{"formula": "Cs2NaAgF6", "sg": "Fm-3m", "xc": "r2SCAN", "crystallographic density Dx [g cm⁻³]": 4.90, "energy of cohesion [eV atom⁻¹]": 3.43}
{"formula": "Be2CuPd", "sg": "No. 123", "xc": "r2SCAN", "crystallographic density Dx [g cm⁻³]": 7.50, "energy of cohesion [eV atom⁻¹]": 4.21, "electronic density of states at the Fermi level N(EF) [per eV per atom]": 0.255}
{"formula": "MnO4Ti", "sg": "No. 65", "xc": "r²SCAN+U", "crystallographic density Dx [g cm⁻³]": 4.68, "energy above the lowest-energy combination of other phases [meV atom⁻¹]": 13}
{"formula": "KCr2SbO6", "sg": "P6322", "xc": "r2SCAN", "crystallographic density Dx [g cm⁻³]": 3.95, "energy above the lowest-energy combination of other phases [meV atom⁻¹]": 20, "energy of cohesion [eV atom⁻¹]": 4.83}